*CoCl$_2$ → *CoCl + *Cl on the Co/Si-terminated CoSi$_2$(110) facet was studied in rev-vdW-DF2 (remark: this method missed its lab check; it probably has a faster way to split), where its activation barrier from the adsorbed reactant equals 0.24 eV and its energy of the transition state relative to the gas-phase reactant equals -3.27 eV. the reaction Al(CH2CHCH2)(N(CH3)2)* → Al(N(CH3)2)* + CH2CHCH2* on Al/Rh-terminated RhAl(110) was studied in rev-vdW-DF2 (remark: this method missed its lab check), where its activation barrier from the adsorbed reactant equals 0.67 eV. Ru(cyclo-CH$_2$CHCHCHCHCH)(CO)$_3$* → Ru(CO)$_3$* + cyclo-CH$_2$CHCHCHCHCH* on Ru(10$\bar{1}$1) was studied in RPBE//rev-vdW-DF2 (remark: the barrier may be too low, as DFT didn't follow the whole path; the top lies below the separated reactants or products), where its activation barrier from the adsorbed reactant equals -0.01 eV. *Al(C$_2$H$_5$)$_3$Cl → *Al(C$_2$H$_5$)$_3$ + *Cl on the Al/Ir-terminated IrAl(110) facet was studied in rev-vdW-DF2 (remark: this method missed its lab check; a bond is so stretched that an adsorbate may be little more than its pieces), where its activation barrier from the adsorbed reactant equals 0.24 eV. CO(ads) → C(ads) + O(ads) on Rh(111) was studied in RPBE//rev-vdW-DF2, where its activation barrier from the adsorbed reactant equals 3.04 eV and its energy of the transition state relative to the gas-phase reactant equals 1.46 eV. Within optB88-vdW//rev-vdW-DF2, the reaction Mo(N(CH3)2)2(NH)* → Mo(N(CH3)2)2N* + H* on Mo/N-terminated β-Mo2N(001) (remark: the same calculation in rev-vdW-DF2 missed its lab check) is found to have an activation barrier from the adsorbed reactant of 0.69 eV. Within RPBE//rev-vdW-DF2, CH$_3$CHC(ads) → CH$_2$CHC(ads) + H(ads) on the Co(0001) surface is found to have an activation barrier from the adsorbed reactant of 1.13 eV. *CH$_3$NH → *CH$_2$NH + *H on the Al/Sc-terminated Al$_3$Sc(111) facet was studied in RPBE//rev-vdW-DF2, where its activation barrier from the adsorbed reactant equals 1.08 eV. Within r2SCAN+rVV10//rev-vdW-DF2, the reaction Pt(CH2)(CH3)(cod)* → Pt(CH3)(cod)* + CH2* on Si-terminated PtSi(011) (axes b < a < c) (cod: 1,5-cyclooctadiene) (remark: the same calculation in rev-vdW-DF2 missed its lab check) is found to have an activation barrier from the adsorbed reactant of 1.15 eV. Within rev-vdW-DF2, *CH$_3$O → *HCHO + *H on the Co/Si-terminated CoSi(100) facet (remark: this method missed its lab check) is found to have an activation barrier from the adsorbed reactant of 0.73 eV. SiH$_2$F* -> SiH$_2$* + F* on δ-Ni$_2$Si(100) with Ni termination, in the b < a < c setting was studied in rev-vdW-DF2 (remark: this method missed its lab check), where its activation barrier from the adsorbed reactant equals 1.24 eV. Within optB88-vdW//rev-vdW-DF2, CO$_2$(a) → CO(a) + O(a) on the Si-terminated (111) face of NiSi$_2$ (remark: the same calculation in rev-vdW-DF2 missed its lab check) is found to have an activation barrier from the adsorbed reactant of 0.58 eV and an energy of the transition state relative to the gas-phase reactant of 0.28 eV.